Calculated properties

PBEsol run on MnAl12 [Im-3], Zn substituting for Al, 1 in 24 finished: density of electronic states g(E) within roughly 0.4 eV on either side of the Fermi level = 0.319 states/eV per atom
r2SCAN run on Ti₆Ga₂C (111) [No. 225], 9.4 Å thick layer finished: density of electronic states g(E) within roughly 0.2 eV on either side of the Fermi level = 0.729 states/eV per atom, degree of spin polarisation around EF = -13.61 %, maximum site-projected spin moment = 0.867 Bohr magnetons
r2SCAN+D3(BJ)-ATM run on RhZn₇ [No. 225], neutral Zn vacancy (next to 2 Rh and 10 Zn), periodic cell with 32 atoms finished: density of electronic states g(E) within roughly 0.4 eV on either side of the Fermi level = 0.344 states/eV per atom
HSE06 run on HfSiC2 [Pmc21], (010) surface, 6.2 Å film finished: EA = 3.12 eV
PBEsol run on La₇YCo₃ [No. 143] finished: unit-cell parameter a = 7.679 angstrom, length of lattice vector c = 6.340 angstrom
PBEsol run on ScHfRhZn [No. 99] finished: ΔHf = -0.60 eV atom⁻¹
PBEsol+DMFT run on MnRu₄Ge₃ [No. 139] finished: largest long-lived d-shell local moment in the paramagnetic state = 3.383 Bohr magnetons, largest instantaneous d-shell moment m_inst = 3.587 Bohr magnetons
optB88-vdW run on AuCu6Sn5 [P-6m2], neutral Cu interstitial, 36-atom cell finished: density of electronic states g(E) within roughly 0.4 eV on either side of the Fermi level = 0.358 states/eV per atom
r2SCAN run on RuWO₅ (110) [No. 51], 6.7 Å thick layer finished: mean NN distance = 1.792 angstrom, film thickness measured between the outermost atomic centers = 6.088 angstrom, minimum distance between any two atoms = 1.679 angstrom
r2SCAN run on TiNiSi2 [P4/nmm], (100) surface, 10.7 Å film finished: computed VBM–CBM gap = 0.00 eV
PBEsol+D3 run on Rb₃Li₃Zn₂CdS₆ [No. 22] (remark: doubtful: it includes the strain energy of another functional's geometry) finished: ΔHf = -1.30 eV atom⁻¹
r2SCAN+rVV10 run on Pb3O4 [Pbam], Cu substituting for Pb (site 2 of 2), 1 in 12 finished: total spin moment per cell = 1 Bohr magnetons, maximum site-projected spin moment = 0.618 Bohr magnetons
optPBE-vdW run on LaYGa₂ (110) [No. 123], 15.3 Å thick layer finished: density of electronic states g(E) within roughly 0.2 eV on either side of the Fermi level = 0.625 states/eV per atom
GW (G0W0 from r2SCAN) run on α-dimagnesium tricarbide finished: computed width of the largest electronic gap close to EF = 2.966 eV, computed ε(lowest unoccupied) − ε(highest occupied) = 2.966 eV
PBEsol run on Pt₅NiGeSi₂ [No. 38] finished: elastic Debye temperature θD = 213.1 K
HSEsol run on InMnF₃ (100) [No. 40], 4.1 Å thick layer (remark: not the ground state) finished: magnetic moment = 1.00 Bohr magnetons per atom
r2SCAN run on CoNiCu [No. 129] (remark: doubtful: it includes the strain energy of another functional's geometry) finished: ΔHf = 0.02 eV atom⁻¹
PBEsol run on FeCo₆Ga₅ [No. 65] finished: bulk modulus = 204 GPa
PBEsol run on L12 CrPt₃ [No. 221], substitutional As impurity at the Cr site, 1 of 8 replaced (remark: doubtful) finished: ΔE_sub = 1.16 eV
DD-RSH-CAM run on altaite (lead monotelluride), substitutional vanadium impurity at the Pb site, 1 of 16 replaced finished: computed width of the largest electronic gap close to EF = 1.187 eV, computed ε(lowest unoccupied) − ε(highest occupied) = 1.187 eV, total spin moment per cell = 3 Bohr magnetons, maximum site-projected spin moment = 2.722 Bohr magnetons; vs experiment: undoped PbTe (rock salt, Fm-3m): band gap 0.31 eV (300 K)
HSE06 run on CdZnS2 [P-4m2] finished: unit-cell parameter a = 3.979 angstrom, length of lattice vector c = 11.41 angstrom, crystallographic density Dx = 4.446 g/cm3, mean NN distance = 2.430 angstrom, minimum distance between any two atoms = 2.371 angstrom
PBEsol run on AuSbTe₂ [No. 65], neutral Sb-on-Te antisite defect, periodic cell with 32 atoms finished: density of electronic states g(E) within roughly 0.4 eV on either side of the Fermi level = 0.477 states/eV per atom
HSE06 run on Mg₂HgZnSe₄ (100) [No. 121], 5.9 Å thick layer finished: computed VBM–CBM gap = 1.49 eV
LDA run on BaMgInGa₃ [No. 156] finished: density of electronic states g(E) within roughly 0.4 eV on either side of the Fermi level = 0.482 states/eV per atom
r2SCAN+D4 run on Ga₃AlP₃Sb [No. 25] finished: computed width of the largest electronic gap close to EF = 1.078 eV, computed ε(lowest unoccupied) − ε(highest occupied) = 1.078 eV
LC-ωPBE+SOC run on In2Ga5Sb7 [Cm] finished: computed width of the largest electronic gap close to EF = 4.444 eV, computed ε(lowest unoccupied) − ε(highest occupied) = 4.444 eV
LDA run on PtBiS [P213], (001) surface, 9.4 Å film (remark: doubtful: it includes the strain energy of another functional's geometry) finished: surface formation energy = 0.74 J m-2
r2SCAN run on Ga₄Ta₃NbO₁₆ [No. 5] finished: computed VBM–CBM gap = 3.83 eV
HSE06 run on Sr₈RhAu₂ (010) [No. 12], 9.6 Å thick layer (remark: doubtful: it includes the strain energy of another functional's geometry) finished: surface formation energy = 0.36 J m-2
PBEsol run on MoSi₅C₆ [No. 156], neutral Si vacancy (site 1 of 5), 48-atom cell, chemical potentials of the pure elements finished: defect formation enthalpy ΔHf = 7.11 eV
PBEsol run on Ta5Nb4Pt, (110) film, about 9 Å thick ({110} on the underlying cubic axes), with Hf for the outermost Nb finished: work function Φ = 4.53 eV
PBEsol run on Sn₂Si₃C₂Ge₃ [No. 5], neutral Ge-on-C antisite defect, 30-atom cell, chemical potentials of the pure elements finished: defect formation enthalpy ΔHf = -0.23 eV